Q: What does DFT-HSE06 give for neutral V_O (site 2 of 4) in Ga4Cu3InO8 [No. 25] (32 atoms per supercell) (remark: doubtful: the moment doesn't fit the electron count, so bands are partly filled on this k-mesh)?
A: The calculated gap between the highest occupied and lowest unoccupied levels is 0.000 eV, the M_tot per cell is 1 Bohr magnetons and the largest single-site spin moment (m_max) is 0.088 Bohr magnetons.